## Ti6CuGa2 (space group P-62m)
PBEsol results
average DOS within approximately ±0.2 eV of the Fermi level: 1.103 states/eV per atom

## Ca2PdAu3Al2 (space group P3m1)
HSEsol+SOC results
average DOS within approximately ±0.2 eV of the Fermi level: 0.425 states/eV per atom

## Pt5Zn3 (space group Cmmm)
vdW-DF2 results
average DOS within approximately ±0.2 eV of the Fermi level: 0.593 states/eV per atom

## AlPd6Te (space group P4/mmm), at the lattice parameters of ScPd6Te
optB88-vdW results
average DOS within approximately ±0.2 eV of the Fermi level: 0.717 states/eV per atom

## Ba2NiPtRu2Ge4 (space group P-4m2), +0.75% equibiaxial strain in (001)
r2SCAN results
average DOS within approximately ±0.2 eV of the Fermi level: 0.341 states/eV per atom
direction-averaged in-plane stress σip (positive for tension): 0.949 GPa

## MnB4 (space group Pnnm), under uniaxial strain of +0.75% in the [100] direction
r2SCAN results
average DOS within approximately ±0.2 eV of the Fermi level: 0.115 states/eV per atom
spin polarization near EF: -20.06 %
largest local spin magnetic moment μ_spin: 0.707 μ_B
strain energy: 0.617 meV per atom
uniaxial stress (+ tensile, − compressive): 3.858 GPa

## Cr4WC4N (space group R-3m)
TM results
average DOS within approximately ±0.2 eV of the Fermi level: 0.666 states/eV per atom
spin polarization near EF: 50.00 %
largest local spin magnetic moment μ_spin: 2.261 μ_B

## KRuO3 (space group R-3)
r2SCAN results
average DOS within approximately ±0.2 eV of the Fermi level: 0.479 states/eV per atom